First-principles data

compound & space group & functional & result \\
\hline
BaSrMgH6 & #156 & TASK & electron effective mass 0.48 electron masses \\
PdNiSn & #11 & r2SCAN & lattice constant a 3.925 Å; lattice constant b 3.784 Å; lattice constant c 6.387 Å; density 10.06 g/cm³; mean distance to the nearest neighbour 2.605 Å; mean distance from Sn to its 9 nearest neighbours 2.665 Å \\